compound & symmetry & system & functional & remark & result & expt. \\
\hline
4H-germanium & - & -2% (0001) biaxial strain & DFT-PBEsol & - & lowest optical phonon at the zone centre (negative if imaginary) 46.58 cm⁻¹ & - \\
Cd3SeTe2 & P3m1 & - & vdW-DF2 & - & lowest optical phonon at the zone centre (negative if imaginary) 19.68 cm⁻¹ & - \\
alpha-lithium metaaluminate & - & under 3 GPa pressure & DFT-PBE & - & lowest optical phonon at the zone centre (negative if imaginary) 255.1 cm⁻¹; mean electronic relative permittivity 3.091; long-wavelength refractive index (mean over directions) 1.758; birefringence (extraordinary less ordinary index) -0.057 & LiAlO2 (phase not stated) at ambient pressure: refractive index 1.606 (at 589 nm, along c) \\
ordered InSe$_{0.5}$S$_{0.5}$ & - & two-dimensional structure & SCAN & - & lowest optical phonon at the zone centre (negative if imaginary) 42.80 cm⁻¹ & - \\
NaYNi4Si2 & P-6m2 & - & PET-OMat-S (machine-learned potential) & - & lowest optical phonon at the zone centre (negative if imaginary) 56.87 cm⁻¹ & - \\
monoclinic N$_{3}$TiZr$_{2}$ & C2/m & - & PET-MAD-S 1.6 (machine-learned potential) & - & lowest optical phonon at the zone centre (negative if imaginary) 138.1 cm⁻¹ & - \\
orthorhombic CsCuSe$_{2}$ & Cmcm & - & DFT (LDA) & - & lowest optical phonon at the zone centre (negative if imaginary) -31.06 cm⁻¹ & - \\
cubic Au$_{2}$CaIn & Fm$\bar{3}$m & constrained to the YAu$_{2}$In lattice & DFT-PBE & - & lowest optical phonon at the zone centre (negative if imaginary) 57.94 cm⁻¹ & - \\
rhombohedral Li$_{8}$O$_{6}$Zr & R$\bar{3}$ & - & PET-OMat-S+D3(BJ) (machine-learned potential) & - & lowest optical phonon at the zone centre (negative if imaginary) 197.3 cm⁻¹ & - \\
1T-hafnium(IV) selenide & - & under 4 GPa pressure & PBE+D3(BJ) & - & lowest optical phonon at the zone centre (negative if imaginary) 109.2 cm⁻¹ & - \\
cubic carbon & Fd$\bar{3}$m & -3% uniaxial strain parallel to [001] & vdW-DF-cx & - & lowest optical phonon at the zone centre (negative if imaginary) 1330 cm⁻¹ & - \\
trigonal CdSeTeZn & P3m1 & -3% uniaxial strain parallel to [1$\bar{1}$00] & Stillinger-Weber (force field) & - & lowest optical phonon at the zone centre (negative if imaginary) 68.21 cm⁻¹ & - \\
trigonal InN$_{3}$Sc$_{2}$ & P$\bar{3}$m1 & -1% (10$\bar{1}$0) biaxial strain & DFT-PBEsol & - & lowest optical phonon at the zone centre (negative if imaginary) 80.16 cm⁻¹; mean electronic relative permittivity 9.649; long-wavelength refractive index (mean over directions) 3.106 & - \\
wurtzite mercuric selenide & P6$_{3}$mc & - & SevenNet-0 (machine-learned potential) & - & lowest optical phonon at the zone centre (negative if imaginary) 17.22 cm⁻¹ & - \\
GaBAs2 & R3m & - & DFT-PBEsol & - & lowest optical phonon at the zone centre (negative if imaginary) 78.86 cm⁻¹ & - \\
CaF2-type nickel disilicide & - & -2.4% uniaxial strain parallel to [001] & DFT-PBE & - & lowest optical phonon at the zone centre (negative if imaginary) 295.9 cm⁻¹ & - \\
trigonal Al$_{2}$AsGaSb$_{2}$ & P3m1 & -2.25% biaxial strain in (0001), no Poisson relaxation & SevenNet-0 (machine-learned potential) & - & lowest optical phonon at the zone centre (negative if imaginary) 38.61 cm⁻¹ & - \\
rhombohedral CdLi$_{2}$Pb$_{2}$Sn & R3m & - & DFT-PBE & - & lowest optical phonon at the zone centre (negative if imaginary) 42.50 cm⁻¹ & - \\
monoclinic LaLuSe$_{3}$ & P2$_{1}$/m & - & MACE-MPA-0+D3(BJ) (machine-learned potential) & doubtful: it relaxed to a cell whose proportions differ from the given one's by over 8% & lowest optical phonon at the zone centre (negative if imaginary) 39.01 cm⁻¹ & - \\
rock-salt TiC & Fm-3m & -2% uniaxial strain along [001] & DFT-PBE & - & lowest optical phonon at the zone centre (negative if imaginary) 505.8 cm⁻¹ & - \\
rhombohedral C$_{2}$SiTa & R3m & - & DFT-PBEsol & - & lowest optical phonon at the zone centre (negative if imaginary) 136.3 cm⁻¹ & - \\
Cd2ZnCl6 & - & sheet, +1.2% biaxial strain in its plane & SevenNet-0 (machine-learned potential) & - & lowest optical phonon at the zone centre (negative if imaginary) 39.41 cm⁻¹ & - \\
tetragonal CaPd$_{5}$Se & P4/mmm & - & r²SCAN+rVV10 & - & lowest optical phonon at the zone centre (negative if imaginary) 86.52 cm⁻¹ & - \\
cubic FeH$_{6}$MgSr & F$\bar{4}$3m & - & MACE-MPA-0+D3(BJ) (machine-learned potential) & - & lowest optical phonon at the zone centre (negative if imaginary) 161.6 cm⁻¹ & - \\
rhombohedral Al$_{2}$NP & R3m & +2% uniaxial strain parallel to [1$\bar{1}$00] & DFT-PBEsol & - & lowest optical phonon at the zone centre (negative if imaginary) 145.7 cm⁻¹ & - \\
tetragonal GaHgInTe$_{4}$ & I$\bar{4}$ & +2.25% biaxial strain in (001), no Poisson relaxation & PET-OMAD-S (machine-learned potential) & - & lowest optical phonon at the zone centre (negative if imaginary) 38.89 cm⁻¹ & - \\
cubic lithia & Pn$\bar{3}$m & - & DFT (LDA) & - & lowest optical phonon at the zone centre (negative if imaginary) -115.3 cm⁻¹ & - \\
anatase hafnium dioxide & - & - & DFT-PBE & - & lowest optical phonon at the zone centre (negative if imaginary) 114.4 cm⁻¹ & - \\
rhombohedral ordered Si$_{0.5}$Ge$_{0.5}$ & R$\bar{3}$m & +1% biaxial strain in (0001), no Poisson relaxation & PET-MAD-S 1.6 (machine-learned potential) & - & lowest optical phonon at the zone centre (negative if imaginary) 81.64 cm⁻¹ & - \\
orthorhombic ordered GaP$_{0.25}$As$_{0.75}$ & Amm2 & +3% biaxial strain in (001), no Poisson relaxation & DFT-PBEsol & - & lowest optical phonon at the zone centre (negative if imaginary) 63.95 cm⁻¹ & - \\
L12 Rh$_{3}$Ti & - & - & RPBE & - & lowest optical phonon at the zone centre (negative if imaginary) 154.2 cm⁻¹ & - \\
monoclinic Al$_{2}$Ga$_{2}$N$_{3}$P & Cm & - & MACE-MPA-0 (machine-learned potential) & - & lowest optical phonon at the zone centre (negative if imaginary) 127.1 cm⁻¹ & - \\